Calculations on scandium carbide (Sc4C3) in I-43d with r²SCAN yield a theoretical density of 3.84 g cm⁻³, a signed distance to the hull of all other phases (positive above) of -46 meV/atom and a cohesive energy E_c of 6.21 eV atom⁻¹. With r²SCAN+rVV10, we obtain for Ag3SbTe3 in R-3 a theoretical density of 7.24 g cm⁻³, a signed distance to the hull of all other phases (positive above) of 36 meV/atom and a cohesive energy E_c of 2.89 eV atom⁻¹. With r²SCAN+rVV10, we obtain for rocksalt SnTe a theoretical density of 6.46 g cm⁻³, a signed distance to the hull of all other phases (positive above) of -39 meV/atom, a cohesive energy E_c of 3.27 eV atom⁻¹ and a total DOS at the Fermi energy of 0.00 per eV per atom. In the lab, it shows a density of 6.45 g/cm³ (cubic) and a cohesive energy of 568 kJ/mol (heats of formation). With HSE, we obtain for Ho2TeSe2 in Immm a theoretical density of 6.47 g cm⁻³ and a signed distance to the hull of all other phases (positive above) of 12 meV/atom. With r²SCAN+rVV10, we obtain for LaSF in P4/nmm a theoretical density of 5.57 g cm⁻³, a signed distance to the hull of all other phases (positive above) of -49 meV/atom and a cohesive energy E_c of 6.23 eV atom⁻¹. When it is measured, the density is 5.54 g/cm³ (tetragonal PbFCl type, X-ray density). With r²SCAN, we obtain for Ba2NdSbO6 in R-3 a theoretical density of 6.68 g cm⁻³ and a signed distance to the hull of all other phases (positive above) of -89 meV/atom. Calculations on yttrium manganese iron oxide (Y2MnFeO6) in P21/c with r²SCAN yield a theoretical density of 5.71 g cm⁻³, a signed distance to the hull of all other phases (positive above) of 14 meV/atom and a cohesive energy E_c of 6.23 eV atom⁻¹. With r²SCAN, we obtain for aragonite (CaCO3) a theoretical density of 2.97 g cm⁻³, a signed distance to the hull of all other phases (positive above) of -221 meV/atom and a cohesive energy E_c of 6.06 eV atom⁻¹. Experimentally, it has a density of 2.93 g/cm³ (aragonite, mineral specific gravity). Experimentally, CaCO3 (R-3c) has a cohesive energy of 2850 kJ/mol (standard enthalpy of atomization).